Computed values

## initially bare β-Si3N4(10-10), then modified (2 N replaced by 3 O: 3.0 per nm²), recoil ejection of SiO from the surface, kick along the outward normal to the group SiO as a whole with ligands that it shared with its neighbours, which has 1 Si-N, 2 Si-O and 1 O-Si bonds to the surface and whose Si lies 1.04 Å below the highest atom, 1.32 nm² cell at 0 K, one trajectory after a recoil of 20.83 eV
r2SCAN molecular dynamics results
mag. moment on the SiO (atomic spheres, 83.52 fs): 0.36 Bohr magnetons
mag. moment on the SiO (atomic spheres, 108.26 fs): 0.11 Bohr magnetons

## ferroelectric orthorhombic hafnium oxide, complex formed by Y incorporated on the Hf sublattice and F incorporated on the O sublattice, charge -1, spin 1/2, on the O site with 3 Hf at a mean 2.10 Å, about C1 symmetry, nucleus: Hf with 7 O at 2.06 to 2.25 Å, 3.15 Å from the atom with the most spin
HSE06 results
remark: hardly checked against measurements for such a metal; this charge is never the stable one; the electron may be partly the host's own; the orbital term is left out, and may be large; the isotropic part lacks core polarization
isotropic hyperfine coupling constant of ¹⁷⁷Hf: -3.01 MHz
¹⁷⁷Hf dipolar HFC A_dip (A∥ = A_iso + 2A_dip): 8.36 MHz

## hexagonal lanthanum oxide, Sn incorporated on the La sublattice, net spin 0 μB at charge +1 and 1 μB at charge 0, in a metastable form at charge 0
DD-r2SCAN results
remark: one charge is never the lowest (negative U); one vibration describes it poorly; from an extrapolated curve; such values missed their lab check
Huang–Rhys factor in charge state 0, starting from the geometry of charge state +1: 91

## borosilicate glass with four B to 15 Si (modelled as Si30B8O72), reaction Si-O + HCl → Si-Cl + H-O of one molecule with one Si-O bond, at one 1.63 Å bond picked for a low product, with the attacked Si bonded to 4 O, and the leaving O to 1 B and 1 Si at an angle of 137° to the bond
r2SCAN+rVV10 results
remark: barely checked against measurements; the glass is a bond-switching model; probably about 0.2 eV too low, to judge by coupled cluster on molecules
barrier height ΔE‡ relative to the infinitely separated molecule and glass: 1.10 eV
ETS − E(lowest state of the molecule beside the bond): 0.49 eV

## ionization of [Ba(C₃H₂O₄)(H₂O)₆] in water to its conjugate base [Ba(C₃H₂O₄)(OH)(H₂O)₅]⁻ and H⁺, ligand, in any protonation state: malonate
PBE0-D3(BJ)/SMD//B3LYP-D4 with 12 explicit outer waters results
remark: the same calculation in ωB97M-V/SMD missed its lab check; the method's mean absolute error on like measurements is 2.2 log units; a species may have a lower form
pKa value at 25 °C: 11.0

## diamond-cubic Ge (Fd-3m), vacancy of Ge next to interstitial F, at the measured lattice, charge -1, spin 1, about Cs symmetry, nucleus: F with 1 Ge at 1.81 Å, part of the defect, 2.73 Å from the atom with the most spin
PBEsol on HSE06 geometries results
remark: the ground state is unsure; probably depends on the cell's size; not a gapped ground state in this method
Voronoi spin population of the atom: 0.041 electrons

## ordered Hf₀.₅Zr₀.₅O₂ (Pc, #7), complex formed by a missing O atom and La incorporated on the Zr sublattice, an ordered alloy, in its lowest form at each charge
HSE06 results
remark: the supercell may bias an open shell's anisotropy; not checked against measurements
formation energy change ΔE_form of the defect in charge state 0 for a -1.5% hydrostatic change in cell volume: 169 meV
formation energy change ΔE_form of the defect in charge state 0 for a +1.5% hydrostatic change in cell volume: -171 meV
strain-induced shift in formation energy under -2% in-plane biaxial strain on (001), charge state q = 0: 258 meV
strain-induced shift in formation energy under +2% in-plane biaxial strain on (001), charge state q = 0: -281 meV
formation energy relative to the unstrained crystal at -1% strain under [100] uniaxial stress, defect charge 0: 43 meV
formation energy relative to the unstrained crystal at +1% strain under [100] uniaxial stress, defect charge 0: -44 meV

## α-cristobalite SiO₂(101) with a single-silanol density of 4.9 nm⁻², band of the bend of OH bonded to Si (mixed with the Si-O stretch of OH bonded to Si; motion of the slab's own bonds; the lower in wavenumber of 2 such; 2 modes per cell) at the reacting site before the step O-HfCl3* + Me2NNH2 → O-HfCl2(NHNMe2)* + HCl (earlier: HfCl4 binds at O-H and loses Cl as HCl), 1.6 nm² cell
rev-vdW-DF2 results
remark: such values missed their lab check in r2SCAN+rVV10; less sure, as it couples to atoms that were held
intensity-weighted mean harmonic frequency: 844 cm-1

## amorphous mixed oxide of indium, gallium and zinc in the atomic proportions 5:1:6, O atom (bonded to 2 In and 2 Zn; 3.62 Å from the defect) at an O vacancy (charge +2; the missing O was bonded to 2 In and 2 Zn; nearest metals Zn at 2.1 Å, In at 2.2 Å, In at 2.6 Å, Zn at 2.8 Å and Zn at 3.1 Å)
LAK on r2SCAN geometries results
remark: such values missed their lab check; a learned potential made the glass
C_Q(¹⁷O): 1.90 MHz

## amorphous mixed oxide of indium, gallium and zinc in the atomic proportions 1:1:4, O atom (bonded to 1 In, 1 Ga and 1 Zn; to 1 In, 1 Ga and 2 Zn without the defect; 3.20 Å from the defect) at interstitial H (charge -1; as a hydroxyl; nearest metals Zn at 2.3 Å, Zn at 2.5 Å, Zn at 2.5 Å, Zn at 2.6 Å and Ga at 2.9 Å)
LAK on r2SCAN geometries results
remark: such values missed their lab check; a learned potential made the glass; it may ionize in a larger cell; metals trap two of the electrons, and in HSE06 such forms are almost never as stable as charge +1; includes a lasting rearrangement of the glass
C_Q(¹⁷O): 4.36 MHz

## m-zirconia, Ti incorporated on the Zr sublattice, net spin 0 μB at charge 0 and 1 μB at charge -1
DD-r2SCAN results
remark: the host also self-traps holes; such values missed their lab check
classical (Franck-Condon) emission energy for radiative hole capture at charge -1: 2.97 eV
vertical optical ionization energy, hole to the valence band, initial charge state 0: 5.10 eV

## clean Si(001)-2×1, strained by +3.0% in its plane, neutral C atom on Si's site, 2.51 nm² cell
RPBE//r2SCAN+rVV10 results
remark: r2SCAN+rVV10 missed its lab check; a bare dimer is flat rather than buckled in some state; on this stretched face a flat dimer may be lower
surface segregation energy from the 9th to the 6th atomic layer, negative if favored: -0.05 eV

## luzonite Ga3AlAs4 (P-43m), Sb on As's site, an ordered alloy
r2SCAN with HSE06 band edges results
only thermodynamically stable charge state: 0.00 e

## boron nitride (F4̄3m, #216), nitrogen recoil atom, bonded to 4 B, 184-atom cell at 0 K, kicked along [0.17 -1 0.01], 48° from pointing at a bonded neighbour, on a line that passes 0.6 Å from the N atom 3.6 Å ahead, one trajectory after a recoil of 29.7 eV
RPBE on r2SCAN geometries results
remark: not checked against measurements
excess potential energy ΔE_pot over the pristine lattice at the trajectory's highest-energy snapshot: 25.23 eV

## ruthenium aluminide (Pm3̄m, #221), Au diffusion by exchange with a vacancy, starting from Au on Al's site and a vacancy of Al, whose lowest pair has Au moved to Ru's site, rich limits set by the pure elements or spontaneous vacancies, ignoring other compounds
optB86b-vdW on r2SCAN geometries results
remark: the same calculation in r2SCAN missed its lab check; a structure wasn't relaxed in its final electronic state; the lowest pair isn't fully relaxed; a lower, disordered structure isn't counted; an upper bound; the vacancy wasn't relaxed in its final electronic state; diffusion in real samples may be far faster
Ea for diffusion, equilibrium cv, Ru-rich: 5.33 eV
Ea for diffusion, equilibrium cv, Al-rich: 6.59 eV

## a regular C-C bond with added N near the interface of SiO2 on the polar faces of 4H-SiC (model 4), 1.1 Å into the 4H-SiC from interface 1, the Si face, (0001), of 4H-SiC against SiO2
r²SCAN results
remark: one site in one model; shallow levels aren't counted; the passivant doesn't stay bonded at the defect; the defect moves or rebonds away from this site; includes a wider rearrangement of the stack
stable charge state in the p-type limit (EF at the top of the 4H-SiC valence band): 1 e
stable defect charge in the n-type limit (EF = E_CBM) of 4H-SiC: -1 e